First-principles data

Crystal & Case & Functional & Remark & Hf 4f CLS vs. the same atom with the defect absent [eV] \\
\hline
amorphous HfO2 on an amorphous In3GaZn2O8 substrate & Hf atom (bonded to 6 O at 2.00 to 2.33 Å; 2.2 Å from the defect's centre; at the interface) at an O vacancy (charge +2; 0.1 Å into the amorphous HfO2 from the interface) in a stack & r2SCAN ΔSCF on HSE06 geometries & atoms' shifts narrowly missed their lab check; one small model of the interface; includes a wider rearrangement of the stack; atoms move off their sites; the frozen core made Hf's shifts 21% too large in test molecules & 0.43 \\